β-Ga2O3 (space group C2/m, #12), oxygen self-interstitial neighboring an oxygen self-interstitial, charge 0, on the O site with 3 Ga at 1.84 to 1.94 Å by r²SCAN (remark: such values missed their lab check) → average change in oxygen 1s binding energy from its perfect-crystal value for 2 atoms 1.4 Å from the defect center (initial-state approximation) 1.15 eV, initial-state O 1s BE shift vs. pristine bulk (one atom at 2.1 Å from the defect center, lower-valued of 2 distinct environments there) -0.51 eV, mean O 1s BE shift vs. defect-free bulk in the initial-state approximation (2 atoms 2.1 Å from the defect centre, higher-valued of 2 groups at this distance) 1.80 eV, average change in oxygen 1s binding energy from its perfect-crystal value for 2 atoms 3.1 Å from the defect center (initial-state approximation) -0.10 eV, defect-induced change in the 1s binding energy of one oxygen atom 3.5 Å from the center of the defect (initial-state model, relative to the perfect crystal) -0.28 eV, average change in oxygen 1s binding energy from its perfect-crystal value for 2 atoms 3.6 Å from the defect center (initial-state approximation) -0.30 eV
alpha-quartz SiO2 (space group P3221), C on Si's site next to P on Si's site, charge +1 by r²SCAN (remark: such values missed their lab check) → defect-induced change in the 1s binding energy of one oxygen atom 0.8 Å from the center of the defect (initial-state model, relative to the perfect crystal) -0.44 eV, defect-induced change in the 1s binding energy of one oxygen atom 2.0 Å from the center of the defect (initial-state model, relative to the perfect crystal) 2.77 eV, initial-state O 1s BE shift vs. pristine bulk (one atom at 2.4 Å from the defect center, lower-valued of 2 distinct environments there) 2.76 eV, initial-state O 1s core-level binding energy shift relative to the pristine crystal for an atom 2.4 Å from the defect center (higher value of 2 inequivalent site types at that distance) 2.88 eV, defect-induced change in the 1s binding energy of one oxygen atom 2.5 Å from the center of the defect (initial-state model, relative to the perfect crystal) 1.45 eV, defect-induced change in the 1s binding energy of one oxygen atom 2.9 Å from the center of the defect (initial-state model, relative to the perfect crystal) 1.47 eV
monoclinic HfO2, gold atom occupying a hafnium lattice site, charge +1 by r²SCAN (remark: such values missed their lab check) → O 1s XPS BE shift vs. pristine bulk in the initial-state approximation (single atom 2.0 Å from the defect centre, 4th highest in value of 4 environments at this distance) 1.14 eV, O 1s BE shift vs. the defect-free crystal in the initial-state approximation (single atom 2.0 Å from the defect centre, 3rd highest in value of 4 environments at this distance) 1.28 eV, initial-state O 1s core-level shift (ΔBE) from pristine bulk for one atom in the shell 2.0 Å from the defect center, ranked 2nd of the shell's 4 site classes by decreasing value 1.43 eV, initial-state ΔEB(O 1s), defective minus perfect crystal, for a single atom 2.0 Å from the defect centre (highest signed value of 4 site types there) 1.68 eV, initial-state O 1s BE shift vs. pristine bulk (one atom at 2.1 Å from the defect center, lower-valued of 2 distinct environments there) 0.90 eV, initial-state O 1s core-level binding energy shift relative to the pristine crystal for an atom 2.1 Å from the defect center (higher value of 2 inequivalent site types at that distance) 1.04 eV
ordered Hf0.5Zr0.5O2 (space group Pc, #7), gallium atom occupying a hafnium lattice site neighboring a vacancy on the oxygen sublattice, polar orthorhombic phase, Hf and Zr in alternate (001) planes, charge -1, on the O site with 2 Hf at 2.04 to 2.14 Å and 1 Zr at 2.17 Å by r²SCAN (remark: such values missed their lab check) → defect-induced change in the 1s binding energy of one oxygen atom 3.0 Å from the center of the defect (initial-state model, relative to the perfect crystal) 0.19 eV, initial-state O 1s BE shift vs. pristine bulk (one atom at 3.2 Å from the defect center, lower-valued of 2 distinct environments there) -0.10 eV, initial-state O 1s core-level binding energy shift relative to the pristine crystal for an atom 3.2 Å from the defect center (higher value of 2 inequivalent site types at that distance) 0.00 eV, defect-induced change in the 1s binding energy of one oxygen atom 3.3 Å from the center of the defect (initial-state model, relative to the perfect crystal) -0.09 eV, initial-state O 1s BE shift vs. pristine bulk (one atom at 3.4 Å from the defect center, lower-valued of 2 distinct environments there) -0.79 eV, initial-state O 1s core-level binding energy shift relative to the pristine crystal for an atom 3.4 Å from the defect center (higher value of 2 inequivalent site types at that distance) -0.04 eV
anatase TiO2 (space group I41/amd), F on O's site, charge +1 by r²SCAN (remark: such values missed their lab check) → average change in oxygen 1s binding energy from its perfect-crystal value for 2 atoms 3.8 Å from the defect center (initial-state approximation) 0.32 eV, defect-induced change in the 1s binding energy of one oxygen atom 4.1 Å from the center of the defect (initial-state model, relative to the perfect crystal) 0.30 eV
alpha-Al2O3 (space group R-3c, #167), gallium atom occupying an aluminum lattice site neighboring an oxygen self-interstitial, charge 0 by r²SCAN (remark: such values missed their lab check) → defect-induced change in the 1s binding energy of one oxygen atom 1.2 Å from the center of the defect (initial-state model, relative to the perfect crystal) 1.52 eV, defect-induced change in the 1s binding energy of one oxygen atom 1.3 Å from the center of the defect (initial-state model, relative to the perfect crystal) 1.56 eV, defect-induced change in the 1s binding energy of one oxygen atom 1.9 Å from the center of the defect (initial-state model, relative to the perfect crystal) 0.01 eV, defect-induced change in the 1s binding energy of one oxygen atom 2.0 Å from the center of the defect (initial-state model, relative to the perfect crystal) 0.44 eV, defect-induced change in the 1s binding energy of one oxygen atom 2.2 Å from the center of the defect (initial-state model, relative to the perfect crystal) 0.11 eV, defect-induced change in the 1s binding energy of one oxygen atom 2.6 Å from the center of the defect (initial-state model, relative to the perfect crystal) 0.10 eV
ZnGaInO4 (space group P2/m, #10), hafnium atom occupying an indium lattice site neighboring an oxygen self-interstitial, Ga and Zn ordered in rows, charge -1, on the O site with 1 Zn at 1.98 Å and 3 In at 2.15 to 2.17 Å and the In site with 6 O at 2.15 to 2.21 Å by r²SCAN (remark: such values missed their lab check) → defect-induced change in the 1s binding energy of one oxygen atom 3.6 Å from the center of the defect (initial-state model, relative to the perfect crystal) -0.50 eV, average change in oxygen 1s binding energy from its perfect-crystal value for 2 atoms 3.7 Å from the defect center (initial-state approximation) -0.66 eV
monoclinic ZrO2 (space group P21/c), Pt on Zr's site, charge 0 by r²SCAN (remark: such values missed their lab check) → defect-induced change in the 1s binding energy of one oxygen atom 3.4 Å from the center of the defect (initial-state model, relative to the perfect crystal) 0.03 eV, defect-induced change in the 1s binding energy of one oxygen atom 3.7 Å from the center of the defect (initial-state model, relative to the perfect crystal) 0.05 eV
α-SnO (space group P4/nmm), N on O's site, charge -1 by r²SCAN (remark: such values missed their lab check) → average change in oxygen 1s binding energy from its perfect-crystal value for 4 atoms 2.8 Å from the defect center (initial-state approximation) -0.31 eV, average change in oxygen 1s binding energy from its perfect-crystal value for 4 atoms 3.8 Å from the defect center (initial-state approximation) -0.26 eV
cubic In2O3, hafnium atom occupying an indium lattice site neighboring an oxygen self-interstitial, charge -1, on the In site with 6 O at 2.13 to 2.23 Å by r²SCAN (remark: such values missed their lab check) → defect-induced change in the 1s binding energy of one oxygen atom 3.2 Å from the center of the defect (initial-state model, relative to the perfect crystal) -0.54 eV, defect-induced change in the 1s binding energy of one oxygen atom 3.3 Å from the center of the defect (initial-state model, relative to the perfect crystal) -0.44 eV, initial-state O 1s BE shift vs. pristine bulk (one atom at 3.4 Å from the defect center, lower-valued of 2 distinct environments there) -0.88 eV, initial-state O 1s core-level binding energy shift relative to the pristine crystal for an atom 3.4 Å from the defect center (higher value of 2 inequivalent site types at that distance) -0.57 eV, defect-induced change in the 1s binding energy of one oxygen atom 3.6 Å from the center of the defect (initial-state model, relative to the perfect crystal) -0.25 eV
α-quartz GeO2, vacancy on the oxygen sublattice neighboring hydrogen in an interstitial position, charge +1 by r²SCAN (remark: such values missed their lab check) → defect-induced change in the 1s binding energy of one oxygen atom 1.4 Å from the center of the defect (initial-state model, relative to the perfect crystal) 2.43 eV, defect-induced change in the 2p binding energy of one germanium atom 1.5 Å from the center of the defect (initial-state model, relative to the perfect crystal) 1.28 eV, defect-induced change in the 2p binding energy of one germanium atom 2.2 Å from the center of the defect (initial-state model, relative to the perfect crystal) 0.94 eV, defect-induced change in the 1s binding energy of one oxygen atom 2.4 Å from the center of the defect (initial-state model, relative to the perfect crystal) 1.06 eV, defect-induced change in the 1s binding energy of one oxygen atom 2.7 Å from the center of the defect (initial-state model, relative to the perfect crystal) 0.56 eV, initial-state O 1s BE shift vs. pristine bulk (one atom at 2.8 Å from the defect center, lower-valued of 2 distinct environments there) 0.66 eV
rutile SnO2 (space group P42/mnm), Ti on Sn's site, charge 0 by r²SCAN (remark: such values missed their lab check) → initial-state ΔEB(O 1s) w.r.t. perfect crystal (avg. of 3 atoms at r = 2.0 Å from defect center, lower-valued of 2 site types at this r) -0.09 eV, mean O 1s BE shift vs. defect-free bulk in the initial-state approximation (3 atoms 2.0 Å from the defect centre, higher-valued of 2 groups at this distance) -0.05 eV, average change in oxygen 1s binding energy from its perfect-crystal value for 4 atoms 3.6 Å from the defect center (initial-state approximation) -0.04 eV, average change in oxygen 1s binding energy from its perfect-crystal value for 4 atoms 3.8 Å from the defect center (initial-state approximation) 0.07 eV
rhombohedral LaAlO3 (space group R-3c), vacancy of La next to interstitial H, charge -2 by r²SCAN (remark: such values missed their lab check) → defect-induced change in the 1s binding energy of one oxygen atom 1.6 Å from the center of the defect (initial-state model, relative to the perfect crystal) 1.43 eV, average change in oxygen 1s binding energy from its perfect-crystal value for 4 atoms 2.6 Å from the defect center (initial-state approximation) -0.36 eV, average change in oxygen 1s binding energy from its perfect-crystal value for 2 atoms 2.8 Å from the defect center (initial-state approximation) -0.42 eV, average change in oxygen 1s binding energy from its perfect-crystal value for 4 atoms 3.1 Å from the defect center (initial-state approximation) -0.53 eV, defect-induced change in the 1s binding energy of one oxygen atom 3.6 Å from the center of the defect (initial-state model, relative to the perfect crystal) -0.31 eV